Calculated properties

Calculations on trigonal Ba3PaTa5O18 in P321 with r2SCAN yield a calculated Eg of 4.0 eV.
Calculations on tetragonal Bi2MgO4 in P4/ncc with HSE06 yield a calculated minimum direct energy gap of 3.66 eV.